Computed values

compound & symmetry & case & functional & remark & result \\
\hline
monoclinic HfO2 & - & Si–Sn defect pair (Si_Hf–Sn_Hf), charge -1, spin 1/2, about C1 symmetry, nucleus: O with 1 Si at 1.67 Å and 2 Hf at 2.35 to 2.45 Å, 2.86 Å from the atom with the most spin & HSE06 hybrid DFT & this charge is never the stable one & ¹⁷O isotropic hyperfine coupling constant -52.9 MHz; anisotropic part b of the ¹⁷O hyperfine interaction (A∥ = a_iso + 2b) -4.55 MHz; electric quadrupole interaction constant eQV_zz/h of O-17 -5.42 MHz; EFG asymmetry (V_xx − V_yy)/V_zz 0.25; Voronoi spin population of the atom 0.050 electrons; spin-up minus spin-down s occupation in the atom's PAW sphere 0.006 electrons \\
cubic Y2O3 & Ia-3 & Sc on the Y site (Sc_Y), charge +1, spin 1/2, on the Y site with 6 O at a mean 2.28 Å, about C1 symmetry, nucleus: O with 1 Sc at 2.29 Å and 3 Y at 2.34 to 2.64 Å, with the most spin & PBEsol on HSE06 geometries & - & ¹⁷O isotropic hyperfine coupling constant -17.2 MHz; anisotropic part b of the ¹⁷O hyperfine interaction (A∥ = a_iso + 2b) -67.5 MHz; electric quadrupole interaction constant eQV_zz/h of O-17 -8.10 MHz; Voronoi spin population of the atom 0.472 electrons \\
α-Al2O3 & R-3c & Ca–Cu defect pair (Ca_Al–Cu_i), charge +2, spin 1, about C1 symmetry, nucleus: O with 4 Al at 1.90 to 2.13 Å and 1 Cu at 1.92 Å, 1.92 Å from the atom with the most spin & r²SCAN on HSE06 geometries & in a test radical the isotropic part was over 25% off the all-electron value & ¹⁷O isotropic hyperfine coupling constant -22.8 MHz; anisotropic part b of the ¹⁷O hyperfine interaction (A∥ = a_iso + 2b) -15.2 MHz \\
monoclinic ZrO2 & P21/c & Si on Zr's site next to a vacancy of O, charge +1, spin 1/2, on the O site with 3 Zr at a mean 2.09 Å, about C1 symmetry, nucleus: O with 3 Zr at 2.05 to 2.13 Å, 3.49 Å from the atom with the most spin & PBEsol on HSE06 geometries & this charge is never the stable one & ¹⁷O isotropic hyperfine coupling constant -7.48 MHz; anisotropic part b of the ¹⁷O hyperfine interaction (A∥ = a_iso + 2b) -2.90 MHz; electric quadrupole interaction constant eQV_zz/h of O-17 0.75 MHz; Voronoi spin population of the atom 0.048 electrons \\
bixbyite In2O3 & - & Os on the In site (Os_In), charge +3, spin 1, on the In site with 6 O at a mean 2.19 Å, about C2 symmetry, nucleus: O with 1 Os at 2.08 Å and 3 In at 2.16 to 2.30 Å, 2.08 Å from the atom with the most spin, mean of 2 alike & HSE06 hybrid DFT & - & ¹⁷O isotropic hyperfine coupling constant 2.00 MHz; anisotropic part b of the ¹⁷O hyperfine interaction (A∥ = a_iso + 2b) -2.50 MHz; electric quadrupole interaction constant eQV_zz/h of O-17 -2.88 MHz; EFG asymmetry (V_xx − V_yy)/V_zz 0.12; Voronoi spin population of the atom 0.027 electrons; spin-up minus spin-down s occupation in the atom's PAW sphere -0.001 electrons \\
hexagonal La2O3 & - & Al–N defect pair (Al_La–N_O), charge 0, spin 1/2, on the O site with 6 La at a mean 2.73 Å, about Cs symmetry, nucleus: O with 4 La at 2.34 to 2.41 Å, 3.0 Å from the atom with the most spin, mean of 2 alike & PBEsol on HSE06 geometries & this charge is never the stable one & ¹⁷O isotropic hyperfine coupling constant 0.01 MHz; anisotropic part b of the ¹⁷O hyperfine interaction (A∥ = a_iso + 2b) -1.15 MHz; electric quadrupole interaction constant eQV_zz/h of O-17 0.31 MHz; Voronoi spin population of the atom 0.006 electrons \\
ordered Hf0.5Zr0.5O2 & Pc & Rh on the Hf site (Rh_Hf), polar orthorhombic phase, Hf and Zr in alternate (001) planes, charge 0, spin 1/2, about C1 symmetry, nucleus: O with 1 Rh at 1.94 Å and 2 Zr at 2.06 to 2.21 Å, 1.94 Å from the atom with the most spin & HSE06 hybrid DFT & - & ¹⁷O isotropic hyperfine coupling constant -13.2 MHz; anisotropic part b of the ¹⁷O hyperfine interaction (A∥ = a_iso + 2b) -13.8 MHz; electric quadrupole interaction constant eQV_zz/h of O-17 -6.77 MHz; EFG asymmetry (V_xx − V_yy)/V_zz 0.60; Voronoi spin population of the atom 0.066 electrons; spin-up minus spin-down s occupation in the atom's PAW sphere 0.002 electrons \\
zircon-type ZrSiO4 & - & Al–H defect pair (Al_Si–H_i), charge -1, spin 1/2, about C1 symmetry, nucleus: O with 1 H at 0.98 Å, 1 Al at 1.78 Å and 2 Zr at 2.25 to 2.35 Å, 2.25 Å from the atom with the most spin & r²SCAN on HSE06 geometries & this charge is never the stable one; in a test radical the isotropic part was over 25% off the all-electron value & ¹⁷O isotropic hyperfine coupling constant -0.43 MHz; anisotropic part b of the ¹⁷O hyperfine interaction (A∥ = a_iso + 2b) -1.10 MHz \\
rutile SnO2 & - & Mn on the Sn site (Mn_Sn), charge -1, spin 2, about C2h symmetry, nucleus: O with 1 Mn at 1.95 Å and 2 Sn at 2.07 to 2.08 Å, 1.95 Å from the atom with the most spin, mean of 2 alike & PBEsol on HSE06 geometries & - & ¹⁷O isotropic hyperfine coupling constant 0.26 MHz; anisotropic part b of the ¹⁷O hyperfine interaction (A∥ = a_iso + 2b) 1.99 MHz; electric quadrupole interaction constant eQV_zz/h of O-17 6.49 MHz; Voronoi spin population of the atom 0.017 electrons \\
alpha-quartz SiO2 & P3221 & F on O's site next to Zr on Si's site, charge 0, spin 1/2, about C1 symmetry, nucleus: O with 2 Si at 1.62 Å, 3.36 Å from the atom with the most spin & HSE06 hybrid DFT & this charge is never the stable one & ¹⁷O isotropic hyperfine coupling constant -104 MHz; anisotropic part b of the ¹⁷O hyperfine interaction (A∥ = a_iso + 2b) -4.71 MHz; electric quadrupole interaction constant eQV_zz/h of O-17 -5.64 MHz; EFG asymmetry (V_xx − V_yy)/V_zz 0.15; Voronoi spin population of the atom 0.070 electrons; spin-up minus spin-down s occupation in the atom's PAW sphere 0.011 electrons \\
tetragonal GeO2 & - & Mo on the Ge site (Mo_Ge), charge 0, spin 1, about D2h symmetry, nucleus: O with 3 Ge at 1.88 to 1.91 Å, 3.93 Å from the atom with the most spin, mean of 8 alike & r²SCAN on HSE06 geometries & in a test radical the isotropic part was over 25% off the all-electron value & ¹⁷O isotropic hyperfine coupling constant -1.18 MHz; anisotropic part b of the ¹⁷O hyperfine interaction (A∥ = a_iso + 2b) -0.22 MHz \\
HfSiO4 & I41/amd & Co on Hf's site, charge +1, spin 3, about C1 symmetry, nucleus: O with 1 Si at 1.62 Å, 1 Co at 2.03 Å and 1 Hf at 2.11 Å, 2.03 Å from the atom with the most spin & r²SCAN on HSE06 geometries & a lower, rearranged state exists; the ground state is unsure; in a test radical the isotropic part was over 25% off the all-electron value & ¹⁷O isotropic hyperfine coupling constant -10.6 MHz; anisotropic part b of the ¹⁷O hyperfine interaction (A∥ = a_iso + 2b) -4.64 MHz \\
wurtzite ZnO & - & Cu–Na defect pair (Cu_Zn–Na_Zn), charge -1, spin 1/2, about Cs symmetry, nucleus: O with 1 Cu at 1.86 Å, 2 Zn at 1.92 Å and 1 Na at 2.22 Å, 1.86 Å from the atom with the most spin & r²SCAN on HSE06 geometries & in a test radical the isotropic part was over 25% off the all-electron value & ¹⁷O isotropic hyperfine coupling constant -36.1 MHz; anisotropic part b of the ¹⁷O hyperfine interaction (A∥ = a_iso + 2b) -23.6 MHz \\
monoclinic Ga2O3 & - & Ca–vacancy defect pair (Ca_Ga–V_O), charge 0, spin 1/2, on the O site with 3 Ga at a mean 1.91 Å and the Ga site with 6 O at a mean 2.00 Å, about C1 symmetry, nucleus: O with 4 Ga at 1.86 to 2.07 Å, 1.86 Å from the atom with the most spin & DD-PBE0 on HSE06 geometries & this charge is never the stable one & ¹⁷O isotropic hyperfine coupling constant -34.3 MHz; anisotropic part b of the ¹⁷O hyperfine interaction (A∥ = a_iso + 2b) -7.28 MHz; electric quadrupole interaction constant eQV_zz/h of O-17 -2.43 MHz; Voronoi spin population of the atom 0.043 electrons \\
InGaZnO4 & P2/m & Mn on Ga's site, Ga and Zn ordered in rows, charge -1, spin 5/2, about Cs symmetry, nucleus: O with 1 Mn at 2.08 Å and 3 In at 2.15 to 2.18 Å, 2.08 Å from the atom with the most spin & PBEsol on HSE06 geometries & - & ¹⁷O isotropic hyperfine coupling constant -8.08 MHz; anisotropic part b of the ¹⁷O hyperfine interaction (A∥ = a_iso + 2b) -0.57 MHz; electric quadrupole interaction constant eQV_zz/h of O-17 0.81 MHz; Voronoi spin population of the atom 0.068 electrons \\
cubic MgO & Fm-3m & Na–vacancy defect pair (Na_Mg–V_Mg), charge 0, spin 3/2, about Cs symmetry, nucleus: O with 4 Mg at 2.02 to 2.17 Å and 1 Na at 2.25 Å, with the most spin, mean of 2 alike & DD-PBE0 on HSE06 geometries & - & ¹⁷O isotropic hyperfine coupling constant -15.4 MHz; anisotropic part b of the ¹⁷O hyperfine interaction (A∥ = a_iso + 2b) -41.6 MHz; electric quadrupole interaction constant eQV_zz/h of O-17 -16.3 MHz; Voronoi spin population of the atom 0.855 electrons \\
tetragonal SrTiO3 & I4/mcm & Ru on the Ti site (Ru_Ti), charge 0, spin 1, about C1 symmetry, nucleus: O with 1 Ru at 1.94 Å, 1 Ti at 1.99 Å and 2 Sr at 2.68 to 2.69 Å, 1.94 Å from the atom with the most spin & HSE06 hybrid DFT & some of the distortion may be the host's own & ¹⁷O isotropic hyperfine coupling constant -3.83 MHz; anisotropic part b of the ¹⁷O hyperfine interaction (A∥ = a_iso + 2b) 5.82 MHz; electric quadrupole interaction constant eQV_zz/h of O-17 -3.40 MHz; EFG asymmetry (V_xx − V_yy)/V_zz 0.02; Voronoi spin population of the atom 0.143 electrons; spin-up minus spin-down s occupation in the atom's PAW sphere 0.002 electrons \\